{"compound": "cobalt disilicide", "space_group": "#225", "system": "cleavage along a (111) plane decorated with B interstitials, fluorite-type structure, 2.05 B per nm² (1 per 4 primitive surface cells), charge-neutral cell, cleaved between atomic planes 1.53 Å apart, Si-terminated on both sides, B on the relaxed surface after cleavage", "method": "r²SCAN", "remark": "may depend on the slab's thickness", "work function (of the face with B) [eV]": 4.71}
{"compound": "amorphous In-Zn oxide (In:Zn = 1:5)", "system": "O atom (bonded to 4 Zn; 3.29 Å from the defect) at interstitial H (charge +1; as a hydroxyl; nearest metals Zn at 2.4 Å, Zn at 2.5 Å, Zn at 2.5 Å, Zn at 2.6 Å and Zn at 2.6 Å)", "method": "HSE06 on r2SCAN geometries", "remark": "such values missed their lab check; a learned potential made the glass; includes a lasting rearrangement of the glass", "quadrupole coupling C_Q of ¹⁷O [MHz]": -2.41}